compound  method  remark  density [g/cm3]  Young modulus [GPa]  average number of nearest neighbors per cation  mean bond length ⟨d⟩ [Å]  ΔE_form [eV/atom]
a-(TiO₂)₀.₅₀₈(HfO₂)₀.₃₂₁(SrO)₀.₁₃₅(Ta₂O₅)₀.₀₃₆  r²SCAN+rVV10  a learned potential made the glass  6.026  106  6.05  2.108  -3.44